Computed values

ZnSn2Sb2 in Imma by r²SCAN+rVV10 -> volumetric mass density 5.70 g/cm^3, signed distance to the hull of all other phases (positive above) 30 meV/atom, cohesive energy (E_coh) 2.88 eV atom⁻¹, DOS at EF 0.06 per eV per atom
monoclinic Hf3O4H4 in P21/m by HSE06 hybrid DFT -> calculated bandgap 0.00 eV